Simulation summary

When an In atom (bonded to 6 O; 3.71 Å from the defect) at an O vacancy (charge +2; the missing O was bonded to 3 In; nearest metals In at 1.9 Å, In at 2.1 Å, In at 3.0 Å, In at 3.6 Å and In at 3.7 Å) in indium zinc oxide (amorphous, 5 In per 1 Zn) is calculated with HSE06 on r2SCAN geometries (remark: such values missed their lab check, which had only other elements; a learned potential made the glass; includes a lasting rearrangement of the glass), the indium-115 quadrupolar coupling C_Q is 268 MHz.

We ran DD-RSH-CAM on Ge on Zn's site in zinc-blende ZnS in F-43m (remark: a charge may not be stable) and found that its minimum stable charge q_min is -1 e.

When the surface reaction MoO2I_ads → MoO2_ads + I_ads on tetragonal MoSi2(110) terminated by both Mo and Si atoms is calculated with harmonic transition-state theory on r2SCAN+rVV10//rev-vdW-DF2 (remark: the same calculation in rev-vdW-DF2 missed its lab check on barriers; the saddle has no imaginary mode on a rigid slab), the log10 of the rate constant of the forward reaction in s⁻¹ at 200 °C is 7.8, the log10 of the rate constant of the forward reaction in s⁻¹ at 300 °C is 8.6, the log10 of the rate constant of the forward reaction in s⁻¹ at 400 °C is 9.1 and the log10 of the reverse rate constant in s⁻¹ at 300 °C, per site at unit coverages is 9.8.

We ran r2SCAN+rVV10 on GaMe3 adsorbed on α-cristobalite SiO2(101) with 4.9 Si-H per nm² (coverage 0.61 per nm², intact) and found that its shortest nonbonded Ga···O distance between adsorbate Ga and surface O is 2.67 angstrom and its largest Ga-C bond length change, adsorbed minus free molecule is 0.013 angstrom.

We ran r2SCAN on HSE06 geometries on interstitial Mn in zinc-blende SiGe in F-43m (an ordered alloy, charge 0, spin 3/2, about C3v symmetry, nucleus: Si with 4 Ge at 2.40 Å, 4.59 Å from the atom with the most spin, mean of 6 alike) (remark: the ground state is unsure) and found that its Voronoi spin population of the atom is -0.002 electrons.

We ran TASK on r2SCAN geometries on In2O3 in the Ia-3 structure with 1.56% substitution of In by Sb (4.8×10²⁰ cm⁻³) (periodic neutral impurity centers, 6 O in the first coordination shell, pristine r2SCAN lattice vectors, non-SOC calculation) (remark: not checked against measurements) and found that its valence-band shift ΔE_v relative to the undoped crystal, aligned at the host cores is -0.021 eV, its spectral weight P_Km(k) of the valence band edge state is 93 %, its percentage contribution of antimony to the valence band maximum (VBM) is 0.0 %, its CBM energy of the doped crystal relative to the pristine CBM, after alignment at the host cores is -0.162 eV, its conduction-band-edge spectral weight after doping is 95 % and its Sb character of the CBM is 3.8 %.

We ran r2SCAN on K_Ta in a-Ta50C25N25 (arithmetic mean over sites) (remark: a learned potential made the glass) and found that its Bader charge of K is 0.59 e, its Bader volume of K is 13.5 Å^3, its local magnetic moment of K is 0 μ_B and its nearest-neighbour distance from K is 2.40 angstrom.

We ran RPBE on a single Mo adatom on the Al(111) surface alloy with 25 at.% Pt in the outermost layer (remark: the same calculation in r2SCAN+rVV10 missed its lab check on metal adatoms; a lower site may have been missed; the adatom is metastable, as it's lower once it enters or rearranges the surface; the added element's arrangement is assumed) and found that its energy of adsorption from the free atom (negative for stable adsorption) is -2.632 eV.

When a Zn atom (bonded to 4 O at 1.91 to 2.04 Å) in amorphous InGaZnO_x (In/Ga/Zn molar ratio 2/1/1) (sample 8, generated by quenching, no defect introduced) is calculated with r2SCAN with semicore states (remark: such values missed their lab check; a learned potential made the glass), the C_Q(⁶⁷Zn) is 14.1 MHz.

We ran r2SCAN molecular dynamics on one impact of a neutral 25 eV Ar atom on initially bare Si(100), with buckled dimers (p(2×2)), after adding 16.9 F per nm² (incident along the normal, aimed at a point 0.1 Å from the highest Si atom, on a line that passes 1.43 Å from F 0.7 Å above the top and 1.53 Å from F 0.7 Å above the top, slab at 0 K) (remark: not checked against measurements; one trajectory, not a mean) and found that its number of unrestored bonds in the slab between the remaining atoms, after relaxing is 1 and its number of bonds formed in the slab between the remaining atoms after relaxation is 2.

When the aqueous cleavage of the Zn-O bond of Zn(OH)(H2O)2-OIn(OH)2(H2O) (a cluster model of an oxide of In, Ga, Zn or Sn, such as IGZO or ITO) by H2O2 (keeping its O-O bond) (3 further explicit waters, etchant at 1 mol/L, a path on which the metal first binds the new group) is calculated with ωB97M-V/C-PCM//B3LYP-D4 (remark: this method missed its lab check; the change with temperature is unreliable; the metal has fewer neighbors than in many solids, so may react far more easily than its film; the metal may hold too few waters; ωB97M-V's barriers on metals are below measured ones; forms with a further bridge, which can be much lower, were left out), the log₁₀(k_TST/s⁻¹) per bond (80 °C, [etchant] = 1 M) is 8.0.

We ran CCSD(T)//ωB97X-D3(BJ) on the gas-phase reaction Ti(CH3O)3F + CH3OH → Ti(CH3O)4 + HF (remark: the same calculation in ωB97M-V missed its lab check on transition metals' reaction enthalpies) and found that its enthalpy of reaction at 298 K is 39.2 kJ mol⁻¹.